DFT results

| Formula | Symmetry | System | Theory | Remark | Result |
|---|---|---|---|---|---|
| orthorhombic FeNa2O3 | #36 | -0.5% biaxial strain parallel to (001) | revTPSS | - | magnetization M 0.00 Bohr magnetons per atom |
| wurtzite BN | - | +1.5% equibiaxial strain in (0001), other strain components zero | PET-OMAD-S (machine-learned potential) | - | lowest zone-center optical phonon frequency (negative if imaginary) 435.6 cm-1 |
| Sn2GeSi | P3m1 | - | PET-MAD-S 1.6 (machine-learned potential) | - | atomic volume 28.2 Å^3/atom |
| trigonal Ga2Ge2Te5 | #164 | -1.2% biaxial strain parallel to (0001) | rev-vdW-DF2 | doubtful | N(E) within ~0.2 eV of EF 0.402 states/eV per atom; total energy per atom referenced to zero strain 2.102 meV atom⁻¹ |
| tetragonal Ca2Sb | #139 | - | DFT-PBE | - | bulk modulus B0 35 GPa |
| monoclinic Fe5Ni2 | #12 | +1.2% biaxial strain parallel to (001) | DFT-PBE | - | atomic volume 11.7 Å^3/atom |
| In5GaP6 | Cm | - | PET-MAD-S 1.6 (machine-learned potential) | - | bulk modulus B0 66 GPa |
| CuNiO4 | - | freestanding sheet | rVV10+U | - | N(E) within ~0.2 eV of EF 0.349 states/eV per atom; spin polarization around the Fermi energy 91.92 %; largest atomic spin magnetic moment 0.402 μ_B |
| MgCdZn2Te4 | Cm | -0.75% biaxial strain in the (001) plane | PET-OMAD-S (machine-learned potential) | - | atomic volume 30.5 Å^3/atom |
| orthorhombic Ag2NiSn | #31 | -0.8% biaxial strain parallel to (010) | PET-OMat-S (machine-learned potential) | - | atomic volume 16.9 Å^3/atom |
| tetragonal Ba2Hf3O9Pb | #123 | - | DFT-PBE | - | density 8.769 g/cm³; ⟨dNN⟩ 2.260 Å; a-axis length 4.186 Å; c lattice constant 12.55 Å; avg. NN distance at the Pb site (12 neighbors) 2.949 Å |
| monoclinic Cd2PbS3 | #9 | Cc site ordering | DFT-PBEsol | - | density 5.426 g/cm³; ⟨dNN⟩ 2.550 Å; a-axis length 7.323 Å; b-axis length 13.58 Å; c lattice constant 6.925 Å; β angle of the conventional unit cell 110.1 degrees |
| tetragonal Co6Fe2NiSi3 | #139 | - | DFT-r2SCAN | doubtful: it includes the strain energy of another functional's geometry | heat of formation -0.38 eV per atom |
| trigonal S4SnTi | #156 | P = 1.5 GPa | GLLB-SC | - | orientationally averaged effective hole mass (harmonic average) 0.700 m₀ |
| Al3NPAs | P3m1 | - | DFT-PBE | - | heat of formation -0.56 eV per atom |
| tetragonal Al2Rh | #123 | - | DFT-r2SCAN | - | N(E) within ~0.4 eV of EF 0.341 states/eV per atom |